{"formula": "non-crystalline In–Ga–Zn oxide with [In]:[Ga]:[Zn] = 3:1:1", "case": "H atom (of a hydroxyl; nearest O at 0.967 and 2.41 Å; its O has In at 2.27 Å (which has 5 O), In at 2.28 Å (5 O), In at 2.29 Å (6 O)) at interstitial H (charge +1; as a hydroxyl; nearest metals In at 2.5 Å, Ga at 2.6 Å, In at 2.7 Å, In at 2.7 Å and In at 2.7 Å)", "xc": "HSE06 on r2SCAN geometries", "remark": "such values missed their lab check, which had only other elements; a learned potential made the glass", "C_Q (e²qQ/h) of ²H [MHz]": 0.305, "EFG asymmetry parameter η": 0.04}
{"formula": "non-crystalline In–Ga–Zn oxide with [In]:[Ga]:[Zn] = 3:2:1", "case": "H atom (of a hydroxyl; nearest O at 1.007 and 1.60 Å; its O has Ga at 1.97 Å (which has 5 O), In at 2.22 Å (6 O), In at 2.36 Å (6 O)) at interstitial H (charge -1; as a hydroxyl; nearest metals Ga at 2.4 Å, In at 2.7 Å, Ga at 2.8 Å, Ga at 3.0 Å and Ga at 3.0 Å)", "xc": "DFT-r2SCAN", "remark": "such values missed their lab check, which had only other elements; a learned potential made the glass; metals trap two of the electrons, and in HSE06 such forms are almost never as stable as charge +1", "C_Q (e²qQ/h) of ²H [MHz]": 0.177, "EFG asymmetry parameter η": 0.10}
{"formula": "amorphous indium-zinc oxide (5:1 In:Zn)", "case": "H atom (of a hydroxyl; nearest O at 0.969 and 2.11 Å; its O has Zn at 2.04 Å (which has 4 O), In at 2.25 Å (6 O), In at 2.37 Å (6 O)) at interstitial H (charge +1; as a hydroxyl; nearest metals Zn at 2.3 Å, Zn at 2.3 Å, In at 2.5 Å, In at 2.6 Å and In at 2.7 Å)", "xc": "LAK on r2SCAN geometries", "remark": "such values missed their lab check, which had only other elements; a learned potential made the glass", "C_Q (e²qQ/h) of ²H [MHz]": 0.288, "EFG asymmetry parameter η": 0.05}